Calculated properties

isolated slab of 6 cation layers cleaved from bulk rutile SnO₂ (P42/mnm) along the (100) plane, peroxo groups on both faces, from 1 extra O on each per 30 Å², 2×1 cell / r²SCAN+rVV10 (remark: not checked against measurements) / surface stress component parallel to the 6.40 Å lattice vector (positive = tensile) 2.18 N/m / surface stress perpendicular to the 6.40 Å cell edge (tensile positive) 0.02 N/m / magnitude of the shear component of the surface stress along the 6.40 Å axis 0.10 N/m